DFT results

IrCp(CO)2 adsorbed on Ir(111) precovered with 3.7 NH per nm², 1.61 nm² cell
functional: rev-vdW-DF2
remark: an adsorbate's ring lies on the surface, and has nearly left its metal; the layer has a lower arrangement that the search missed; the search may have missed a lower arrangement of the layer
shortest bond from adsorbate Ir to surface Ir: 2.58 Å
shortest bond from adsorbate C to surface Ir: 1.97 Å
longest C-C bond length within the adsorbate: 1.52 Å
longest Ir-C bond length within the adsorbate: 2.14 Å
longest C-O bond length within the adsorbate: 1.19 Å